First-principles data

According to hybrid DFT (HSE06), the (001) surface of In6 Sc5 Ti1 (Immm, orthorhombic) (19.9 Å film) (remark: doubtful: it includes the strain energy of another functional's geometry) has a surface energy of 1.1 J/m2. At the hybrid DFT (HSE06) level, the (311) surface of Ag3 Pt1 (Pm-3m, cubic) (4.8 Å film) (remark: doubtful: it includes the strain energy of another functional's geometry) shows a surface energy of 1.1 J/m2. According to DFT (PBEsol), the (311) surface of L12 Au3Cu (3.6 Å film) has a surface energy of 1.2 J/m2. At the rigid-ion Morse (force field) level, the (110) surface of Ge1 O4 Sn1 (I41md, tetragonal) (9.2 Å film) shows a surface energy of 2.0 J/m2. According to SOGGA, the (100) surface of Ba1 Mn1 P2 Rh1 (I-4m2, tetragonal) (3.9 Å film) (remark: doubtful: it includes the strain energy of another functional's geometry) has a surface energy of 1.4 J/m2. At the WC level, the (10-10) surface of ReB2-type RuB2 (5.0 Å film) (remark: doubtful: it includes the strain energy of another functional's geometry) shows a surface energy of 2.7 J/m2. According to DFT (PBEsol), the (100) surface of YbFe4Ge2 (P42/mnm) (7.1 Å film) has a surface energy of 2.0 J/m2. At the DFT (PBEsol) level, the (001) surface of B3 Nb2 (Cmcm, orthorhombic) (4.7 Å film) shows a surface energy of 3.5 J/m2. At the PET-MAD-S 1.6 (machine-learned potential) level, the (110) surface of TaAuAg (P4/nmm) (4.0 Å film) shows a surface energy of 1.7 J/m2. According to hybrid DFT (HSE06), the (11-20) surface of Ga3 In1 P3 Sb1 (P3m1, trigonal) (4.0 Å film) (remark: doubtful: it includes the strain energy of another functional's geometry) has a surface energy of 0.4 J/m2. According to DFT (r2SCAN), the (110) surface of Co4 Ni1 (I4/m, tetragonal) (3.9 Å film) (remark: doubtful: it includes the strain energy of another functional's geometry) has a surface energy of 2.7 J/m2. At the rVV10 level, the (110) surface of NaSrAs (F-43m) (12.6 Å film) (remark: doubtful: it includes the strain energy of another functional's geometry) shows a surface energy of 0.6 J/m2. According to hybrid DFT (HSE06), the (11-20) surface of Bi2 Ca1 O6 (P-31m, trigonal) (8.3 Å film) has a surface energy of 1.1 J/m2. According to hybrid DFT (HSE06), the (110) surface of H4 N2 Sr1 (I41/amd, tetragonal) (7.7 Å film) has a surface energy of 0.3 J/m2. At the hybrid DFT (HSE06) level, the (100) surface of Ca1 Ge2 Ir1 Mn1 (I-4m2, tetragonal) (4.0 Å film) (remark: doubtful: it includes the strain energy of another functional's geometry) shows a surface energy of 1.1 J/m2. At the r2SCAN+D3(BJ)-ATM level, the (010) surface of O4 Si1 Sr2 (Fddd, orthorhombic) (7.6 Å film) shows a surface energy of 1.4 J/m2.